formula & system & functional & remark & result \\
\hline
gaseous Hf(SiMe3)(OMe)3 & name: trimethoxo(trimethylsilyl)hafnium & PBE0-D3(BJ)//ωB97X-D3(BJ) & not checked against measurements; the ion is at best metastable; a dipole-bound anion wouldn't show in this basis & adiabatic electron affinity -0.33 eV \\
clean Cu(111) surface & HfCl4 adsorbed on a full inhibitor layer of butylamine (bound by BuNH2 → C4H10N* + ½ H2; 6.1 per nm²), 1.48 nm² supercell & optB88-vdW//r2SCAN+rVV10 & not checked against measurements & molecular adsorption energy (negative if bound) -0.41 eV \\
amorphous phase of Na₂Si₂O₅ & reaction Na-O + H2O → Na-OH + H-O of one molecule with one Na-O bond, single typical site, bond length 2.23 Å, first shell of target Na: 5 O, of leaving O: 1 Si and 3 Na, angles to the bond at O: 97°, 97°, 134° & transition-state theory on r2SCAN+rVV10 & not checked against measurements; a learned potential made the glass; other bonds change too; the search is unsure in glasses with a metal; the attacked bond doesn't fully break; no tunnelling or back reaction & log10 of the rate per bond in s⁻¹ (in equilibrium with the gas at 1 bar, 400 °C) 0.2; log10 of the rate per bond in s⁻¹ (in equilibrium with the gas at 1 bar, 900 °C) 2.5 \\
CCO* → CO* + C* on Ir(111) & - & RPBE//rev-vdW-DF2 & - & activation barrier from the adsorbed reactant 0.55 eV \\